DFT results

BeZnSi₂As₄ (space group I4̄2m) was studied in r²SCAN, where its hole mass (harmonic mean over directions) equals 0.213 m_e. Within MS1, Li₂BaCaSb₂ (space group P3̄m1) is found to have a hole mass (harmonic mean over directions) of 0.202 m_e. YCd₂SbO₆ (space group R3) was studied in MGGAC, where its hole mass (harmonic mean over directions) equals 2.935 m_e. Li₂HgSiTe₄ (space group I4̄2m) was studied in WC (remark: doubtful), where its hole mass (harmonic mean over directions) equals 0.966 m_e. Li₂TlNO₄ (space group I4̄2m) was studied in GGA-PBEsol (remark: doubtful), where its hole mass (harmonic mean over directions) equals 0.665 m_e. Within AM05, CsBeCl₃ (space group C2/m) (remark: doubtful) is found to have a hole mass (harmonic mean over directions) of 4.588 m_e. Within OFR2, AlInNb₂O₈ (space group P2) (remark: doubtful) is found to have a hole mass (harmonic mean over directions) of 1.778 m_e. Ac₂YTl₃Te₆ (space group C2/m) was studied in r²SCAN, where its hole mass (harmonic mean over directions) equals 0.272 m_e and its energy of mixing from AcTlTe2 and YTlTe2 in the R-3m structure equals 9.305 meV/atom. B₂Al₂PSb₂As (space group C2) was studied in r²SCAN, where its hole mass (harmonic mean over directions) equals 0.236 m_e. RbOsF6 (space group R-3m) was studied in r²SCAN (remark: doubtful), where its hole mass (harmonic mean over directions) equals 6.677 m_e. Within MS-PBEl, ZrHf₂SSe₅ (space group P3m1) is found to have a hole mass (harmonic mean over directions) of 0.278 m_e. Within r²SCAN, Cu₂BeSiS₃Se (space group Cm) is found to have a hole mass (harmonic mean over directions) of 0.591 m_e.